Task: estimate the DFT (r2SCAN) result for the (001) surface plane of Tm-Mg compound TmMg₇ [No. 63] (remark: on (001), next to Tm).
Answer: barrier to splitting adsorbed H2 in r2SCAN 0.07 eV and transition-state energy for splitting H2 in r2SCAN -0.14 eV

Task: estimate the DFT (r2SCAN) result for the (001) surface of BaPbOTe [Pnma] (remark: on (001), next to Ba and O).
Answer: barrier to splitting adsorbed H2 in r2SCAN 0.78 eV, barrier to splitting gaseous H2 in r2SCAN 0.72 eV and transition-state energy for splitting H2 in r2SCAN 0.72 eV

Q: What does DFT (r2SCAN) give for Ti₃C₂P(112̄0) surface [No. 194] (remark: on (11−20), next to Ti)?
A: The barrier to splitting adsorbed H2 in r2SCAN is 0.06 eV and the transition-state energy for splitting H2 in r2SCAN is -0.29 eV.

Q: What does DFT (r2SCAN) give for the (001) surface plane of hafnium nitride (Hf₄N₅) [No. 87] (remark: on (001), next to Hf and N)?
A: The barrier to splitting adsorbed H2 in r2SCAN is 0.48 eV, the barrier to splitting gaseous H2 in r2SCAN is 0.363 eV, the energy of H2's fragments side by side in r2SCAN is -0.13 eV and the transition-state energy for splitting H2 in r2SCAN is 0.36 eV.

Q: What does DFT (r2SCAN) give for the (0001) surface plane of La-Y-Pt compound LaY₂Pt₉ [No. 166] (remark: on the Pt side of (0001), next to Pt)?
A: The barrier to splitting adsorbed H2 in r2SCAN is 0.01 eV, the energy of H2's fragments side by side in r2SCAN is -0.51 eV and the transition-state energy for splitting H2 in r2SCAN is -0.27 eV.

Q: What does DFT (r2SCAN) give for the (10-12) surface of ZrBeSi [P63/mmc] (remark: on (10−12), next to Zr)?
A: The barrier to splitting adsorbed H2 in r2SCAN is 0.15 eV.

Q: What does DFT (r2SCAN) give for Zn₄SeS₃(112̄0) surface [No. 160] (remark: on (11−20), next to S and Zn)?
A: The barrier to splitting adsorbed H2 in r2SCAN is 1.14 eV, the barrier to splitting gaseous H2 in r2SCAN is 1.071 eV, the energy of H2's fragments side by side in r2SCAN is 0.80 eV and the transition-state energy for splitting H2 in r2SCAN is 1.07 eV.

Q: What does DFT (r2SCAN) give for the (010) surface of Y3GaO [Cmcm] (remark: on (010), next to Y)?
A: The barrier to splitting adsorbed H2 in r2SCAN is 0.14 eV, the energy of H2's fragments side by side in r2SCAN is -2.30 eV and the transition-state energy for splitting H2 in r2SCAN is -0.23 eV.

Task: estimate the DFT (r2SCAN) result for the (001) surface plane of Gd-Tl-Sn compound Gd₂Tl₃Sn₃ [No. 47] (remark: on the GdSn side of (001), next to Gd and Sn).
Answer: barrier to splitting adsorbed H2 in r2SCAN 0.78 eV, barrier to splitting gaseous H2 in r2SCAN 0.59 eV, energy of H2's fragments side by side in r2SCAN 0.35 eV and transition-state energy for splitting H2 in r2SCAN 0.59 eV

Task: estimate the DFT (r2SCAN) result for Nd₃GeTe₂(010) surface [No. 70] (remark: on (010), next to Ge and Nd).
Answer: barrier to splitting adsorbed H2 in r2SCAN 0.72 eV, barrier to splitting gaseous H2 in r2SCAN 0.545 eV, energy of H2's fragments side by side in r2SCAN 0.34 eV and transition-state energy for splitting H2 in r2SCAN 0.54 eV

Q: What does DFT (r2SCAN) give for NdRe₂Si₂B(001) surface [No. 123] (remark: on (001), next to Nd and Si)?
A: The barrier to splitting adsorbed H2 in r2SCAN is 0.13 eV, the energy of H2's fragments side by side in r2SCAN is -0.58 eV and the transition-state energy for splitting H2 in r2SCAN is -0.04 eV.

Q: What does DFT (r2SCAN) give for the (11-20) surface of AgScS2 [R3m] (remark: on (11−20), next to S and Sc)?
A: The barrier to splitting adsorbed H2 in r2SCAN is 1.30 eV, the barrier to splitting gaseous H2 in r2SCAN is 1.151 eV, the energy of H2's fragments side by side in r2SCAN is 1.07 eV and the transition-state energy for splitting H2 in r2SCAN is 1.15 eV.

Task: estimate the DFT (r2SCAN) result for the (201) surface plane of scandium zirconium nitride (Sc₃ZrN₄) [No. 65] (remark: on (201), next to N and Zr).
Answer: barrier to splitting adsorbed H2 in r2SCAN 0.60 eV, barrier to splitting gaseous H2 in r2SCAN 0.501 eV, energy of H2's fragments side by side in r2SCAN 0.25 eV and transition-state energy for splitting H2 in r2SCAN 0.50 eV

Task: estimate the DFT (r2SCAN) result for B2 RhGa(110) surface [No. 221] (remark: on (110), next to Rh).
Answer: barrier to splitting adsorbed H2 in r2SCAN 0.07 eV, transition-state energy for splitting H2 in r2SCAN -0.39 eV and energy of H2's fragments side by side in r2SCAN -0.44 eV

Q: What does DFT (r2SCAN) give for Ag₃SbSe₃(112̄0) surface [No. 161] (remark: on (11−20), next to Ag and Se)?
A: The barrier to splitting adsorbed H2 in r2SCAN is 1.39 eV, the barrier to splitting gaseous H2 in r2SCAN is 1.304 eV, the energy of H2's fragments side by side in r2SCAN is 0.66 eV and the transition-state energy for splitting H2 in r2SCAN is 1.30 eV.

Q: What does DFT (r2SCAN) give for the (100) surface plane of iridarsenite (IrAs₂) [No. 14] (remark: on (100), next to Ir)?
A: The barrier to splitting adsorbed H2 in r2SCAN is 0.02 eV, the energy of H2's fragments side by side in r2SCAN is -0.17 eV and the transition-state energy for splitting H2 in r2SCAN is -0.12 eV.

Task: estimate the DFT (r2SCAN) result for Zr₂AlN MAX phase(101̄0) surface (remark: on (10−10), next to Zr).
Answer: barrier to splitting adsorbed H2 in r2SCAN 0.10 eV and transition-state energy for splitting H2 in r2SCAN -0.18 eV

Task: estimate the DFT (r2SCAN) result for the (210) surface of Ca2SnO4 [P4122] (remark: on (210), nearest to Ca and O).
Answer: barrier to splitting adsorbed H2 in r2SCAN 0.20 eV, barrier to splitting gaseous H2 in r2SCAN 0.054 eV and transition-state energy for splitting H2 in r2SCAN 0.05 eV

Q: What does DFT (r2SCAN) give for the (100) surface of Mn6FeSnN2 [Fm-3m] (remark: on the Mn2FeSn side of (100), next to Fe)?
A: The barrier to splitting adsorbed H2 in r2SCAN is 0.03 eV and the transition-state energy for splitting H2 in r2SCAN is -0.33 eV.

Q: What does DFT (r2SCAN) give for the (110) surface plane of barium strontium tungsten oxide (Ba₂SrWO₆) [No. 12] (remark: on (110), next to Ba, O and Sr)?
A: The barrier to splitting adsorbed H2 in r2SCAN is 0.10 eV, the energy of H2's fragments side by side in r2SCAN is -0.52 eV and the transition-state energy for splitting H2 in r2SCAN is -0.09 eV.

Task: estimate the DFT (r2SCAN) result for the (010) surface plane of sodium tin arsenide (NaSn₃As₃) [No. 26] (remark: on (010), next to Na and Sn).
Answer: barrier to splitting adsorbed H2 in r2SCAN 1.53 eV, barrier to splitting gaseous H2 in r2SCAN 1.452 eV and transition-state energy for splitting H2 in r2SCAN 1.45 eV

Task: estimate the DFT (r2SCAN) result for the (101̄0) surface plane of aluminum zirconium nitride (AlZr₄N₃) [No. 194] (remark: on (10−10), next to Zr).
Answer: barrier to splitting adsorbed H2 in r2SCAN 0.11 eV and transition-state energy for splitting H2 in r2SCAN -0.13 eV

Task: estimate the DFT (r2SCAN) result for the (131) surface plane of manganese cobalt boride (MnCoB₃) [No. 63] (remark: on (131), next to Co).
Answer: barrier to splitting adsorbed H2 in r2SCAN 0.16 eV and transition-state energy for splitting H2 in r2SCAN -0.23 eV

Task: estimate the DFT (r2SCAN) result for the (110) surface plane of Ta-Os compound Ta₈Os [No. 139] (remark: on the Ta2Os side of (110), nearest to Ta).
Answer: barrier to splitting adsorbed H2 in r2SCAN 0.01 eV, energy of H2's fragments side by side in r2SCAN -2.27 eV and transition-state energy for splitting H2 in r2SCAN -0.25 eV

Task: estimate the DFT (r2SCAN) result for the (120) surface plane of scandium oxide (Sc₂₀O₁₉) [No. 87] (remark: on (120), next to Sc).
Answer: barrier to splitting adsorbed H2 in r2SCAN 0.14 eV, energy of H2's fragments side by side in r2SCAN -1.30 eV and transition-state energy for splitting H2 in r2SCAN -0.08 eV

Q: What does DFT (r2SCAN) give for the (021) surface plane of Sr-Mg-Ag compound SrMg₉Ag₃ [No. 12] (remark: on the SrMg4 side of (021), next to Mg and Sr)?
A: The barrier to splitting adsorbed H2 in r2SCAN is 0.33 eV, the barrier to splitting gaseous H2 in r2SCAN is 0.269 eV, the energy of H2's fragments side by side in r2SCAN is -1.10 eV and the transition-state energy for splitting H2 in r2SCAN is 0.27 eV.

Task: estimate the DFT (r2SCAN) result for the (202̄1) surface plane of titanium gallium oxide (Ti₆Ga₂O) [No. 164] (remark: on (20−21), next to Ti).
Answer: barrier to splitting adsorbed H2 in r2SCAN 0.05 eV and transition-state energy for splitting H2 in r2SCAN -0.47 eV

Q: What does DFT (r2SCAN) give for the (001) surface of MnWN2 [Pbcm] (remark: on (001), next to Mn)?
A: The barrier to splitting adsorbed H2 in r2SCAN is 0.03 eV, the transition-state energy for splitting H2 in r2SCAN is -0.41 eV and the energy of H2's fragments side by side in r2SCAN is -1.18 eV.

Task: estimate the DFT (r2SCAN) result for the (001) surface plane of magnesium nickel oxide (MgNi₂O₄) [No. 141] (remark: on (001), next to Ni and O).
Answer: barrier to splitting adsorbed H2 in r2SCAN 0.86 eV, barrier to splitting gaseous H2 in r2SCAN 0.783 eV, energy of H2's fragments side by side in r2SCAN 0.06 eV and transition-state energy for splitting H2 in r2SCAN 0.78 eV

Q: What does DFT (r2SCAN) give for the (100) surface plane of strontium ruthenium oxide (Sr₃Ru₂O₇) [No. 36] (remark: on (100), next to O and Sr)?
A: The barrier to splitting adsorbed H2 in r2SCAN is 0.24 eV, the barrier to splitting gaseous H2 in r2SCAN is 0.146 eV, the energy of H2's fragments side by side in r2SCAN is 0.13 eV and the transition-state energy for splitting H2 in r2SCAN is 0.15 eV.

Task: estimate the DFT (r2SCAN) result for the (001) surface plane of barium gold silicide (Ba₄AuSi₃) [No. 25] (remark: on the first side of (001), next to Au and Ba).
Answer: barrier to splitting adsorbed H2 in r2SCAN 0.12 eV, transition-state energy for splitting H2 in r2SCAN -0.04 eV and energy of H2's fragments side by side in r2SCAN -0.96 eV

Q: What does DFT (r2SCAN) give for Sc₅GeTe₅(010) surface [No. 12] (remark: on (010), next to Ge and Sc)?
A: The barrier to splitting adsorbed H2 in r2SCAN is 0.87 eV, the barrier to splitting gaseous H2 in r2SCAN is 0.686 eV, the energy of H2's fragments side by side in r2SCAN is 0.62 eV and the transition-state energy for splitting H2 in r2SCAN is 0.69 eV.